At the RPBE//rev-vdW-DF2 level, the reaction Mo(C6H6)2* → Mo(C6H6)* + C6H6* on Mo(321) (remark: close to its periodic image, so may depend on the cell's size; the barrier may be too low, as DFT didn't follow the whole path; DFT didn't follow the whole path; an earlier saddle may be higher) shows a transition-state energy referenced to the vapour-phase reactant of -2.35 eV.
According to optB88-vdW//rev-vdW-DF2, IrCl(CO)3* → IrCl(CO)2* + CO* over IrAl(110) terminated by Al and Ir, C2H5 precoverage 3.9 nm⁻² (1.02 nm² surface supercell) (remark: the same calculation in rev-vdW-DF2 missed its lab check on clean surfaces' barriers; any barrier to entering the layer is left out) has a transition-state energy referenced to the vapour-phase reactant of -2.41 eV.
According to optB88-vdW//rev-vdW-DF2, the splitting of surface-bound CH3CH2I into surface-bound C2H5 and I on the iridium (111) surface already carrying 1.9 ethylcyclopentadienyl ligands per square nanometer (1.61 nm² surface supercell) (remark: the same calculation in rev-vdW-DF2 missed its lab check on clean surfaces' barriers; any barrier to entering the layer is left out; further bonds break past the saddle) has a transition-state energy referenced to the vapour-phase reactant of -0.59 eV.
According to RPBE//rev-vdW-DF2, the reaction Rh(EtCp)(cod)* → Rh(cod)* + (EtCp)* on Rh(111) precovered with 7.6 O per nm² (1.57 nm² cell, cod: 1,5-cyclooctadiene) (remark: the layer has a lower arrangement that the search missed; the layer rearranges into a higher form than its reference, and a lower one may exist; the search may have missed a lower arrangement of the layer; any barrier to entering the layer is left out; the saddle is mainly another motion than the bond's breaking) has a transition-state energy referenced to the vapour-phase reactant of 2.10 eV.
At the r2SCAN+rVV10//rev-vdW-DF2 level, the fragmentation of adsorbed TiBr4 into adsorbed TiBr3 and one bromine adatom on the Si-terminated (111) face of C54 TiSi2 precovered with hydrogen at an areal density of 17.6 atoms/nm² (1.36 nm² surface supercell) (remark: the same calculation in rev-vdW-DF2 missed its lab check on clean surfaces' barriers; the layer has a lower arrangement that the search missed; the surface itself rearranges; the search may have missed a lower arrangement of the layer; may include a further rebuilding of the surface) shows a transition-state energy referenced to the vapour-phase reactant of 0.20 eV.
At the r2SCAN+rVV10//rev-vdW-DF2 level, the reaction Ru(C2H5)Cp(CO)2* → Ru(C2H4)Cp(CO)2* + H* on Ru(0001) precovered with 5.0 C2H5 per nm² (1.59 nm² cell) (remark: the same calculation in rev-vdW-DF2 missed its lab check on clean surfaces' barriers; the layer rearranges into a higher form than its reference, and a lower one may exist; the search may have missed a lower arrangement of the layer; any barrier to entering the layer is left out) shows a transition-state energy referenced to the vapour-phase reactant of -0.48 eV.
At the rev-vdW-DF2 level, the SiI3N(C(CH3)(NCH3))(CH3)* → Me-amd* + SiI3* step on NiSi(010) (Ni/Si termination, axes b < a < c) (Me-amd: N,N'-dimethylacetamidinate) (remark: this method missed its lab check; the path may rise further; only an estimate, as no saddle converged; further bonds break past the saddle) shows a transition-state energy referenced to the vapour-phase reactant of -1.53 eV.
At the rev-vdW-DF2 level, the reaction MoOCl4* → MoCl4* + O* on Si-terminated tetragonal MoSi2(112) precovered with 7.3 H per nm² (1.24 nm² cell) (remark: this method missed its lab check on clean surfaces' barriers; the barrier may be too high, as the path starts above the reactants' lowest state; the surface itself rearranges; the layer rearranges into a higher form than its reference, and a lower one may exist; any barrier to entering the layer is left out) shows a transition-state energy referenced to the vapour-phase reactant of -1.16 eV.
According to rev-vdW-DF2, the reaction Al(CH3CH(CH2)CH3)2(EtCp)* → Al(CH3CH(CH2)CH3)2* + (EtCp)* on Al/Ru-terminated RuAl(110) (remark: this method missed its lab check) has a transition-state energy referenced to the vapour-phase reactant of -3.33 eV.
At the rev-vdW-DF2 level, the reaction Cu(hfac)(cod)* → Cu(CF3C(O)CC(CF3)O)(cod)* + H* on Al-terminated θ-CuAl2(001) precovered with 3.8 CH3 per nm² (1.83 nm² cell, cod: 1,5-cyclooctadiene, hfac: hexafluoroacetylacetonate) (remark: this method missed its lab check on clean surfaces' barriers; the surface itself rearranges; the search may have missed a lower arrangement of the layer) shows a transition-state energy referenced to the vapour-phase reactant of -0.84 eV.
At the RPBE//rev-vdW-DF2 level, the reaction NiCp(NO)* → Ni(NO)* + (Cp)* on Al/Ni-terminated NiAl(110) precovered with 22.4 Ni per nm² (0.94 nm² surface supercell) (remark: the surface itself rearranges; the layer rearranges into a higher form than its reference, and a lower one may exist; only an estimate, as no saddle converged) shows a transition-state energy referenced to the vapour-phase reactant of -2.06 eV.
At the optB88-vdW//rev-vdW-DF2 level, the reaction CoCp2* → Co(cyclo[CCHCHCHCH])(Cp)* + H* on Co/Si-terminated CoSi(100) precovered with 5.1 CH3 per nm² (1.56 nm² surface supercell) (remark: the same calculation in rev-vdW-DF2 missed its lab check on clean surfaces' barriers; any barrier to entering the layer is left out) shows a transition-state energy referenced to the vapour-phase reactant of -0.87 eV.
According to rev-vdW-DF2, SiH2Cl2(ads) → SiHCl2(ads) + H(ads) on WSi2(112) (tetragonal, Si termination, W precoverage 18.5 nm⁻²) (1.24 nm² surface supercell) (remark: this method missed its lab check on clean surfaces' barriers; the layer is metastable; only an estimate, as no saddle converged; a reactant or product has no intact minimum; further bonds break past the saddle) has a transition-state energy referenced to the vapour-phase reactant of -3.77 eV.
According to r2SCAN+rVV10//rev-vdW-DF2, MoBr4* dissociation into MoBr3* and Br* on Si-terminated Mo3Si(110) with 14.8 preadsorbed H atoms per nm² (1.35 nm² surface supercell) (remark: the same calculation in rev-vdW-DF2 missed its lab check on clean surfaces' barriers; the layer rearranges into a higher form than its reference, and a lower one may exist) has a transition-state energy referenced to the vapour-phase reactant of -2.75 eV and a difference in gas-referenced transition-state energy between the covered and clean surfaces (covered − clean) of 0.40 eV.
At the r2SCAN+rVV10//rev-vdW-DF2 level, SiI3CH3* → CH3* + SiI3* on the Si-terminated HfSi(210) surface (b < c < a) (remark: the same calculation in rev-vdW-DF2 missed its lab check; it probably has a faster way to split; only an estimate, as no saddle converged) shows a transition-state energy referenced to the vapour-phase reactant of -1.42 eV.
According to r2SCAN+rVV10//rev-vdW-DF2, the reaction ScCp3* → ScCp2* + (Cp)* on Al/Sc-terminated Al3Sc(111) precovered with 3.4 C2H5 per nm² (2.03 nm² surface supercell) (remark: the same calculation in rev-vdW-DF2 missed its lab check on clean surfaces' barriers; the layer rearranges into a higher form than its reference, and a lower one may exist; any barrier to entering the layer is left out; only an estimate, as no saddle converged) has a transition-state energy referenced to the vapour-phase reactant of -0.76 eV.